compound	symmetry	case	theory	remark	result
SiO2	C2	-1% uniaxial strain along [010]	PBE+D3(BJ)	doubtful	hole mass (harmonic mean over directions) 4.707 m_e
SSeZr	-	nanosheet	HSE06@PBE	-	ionization energy 6.28 eV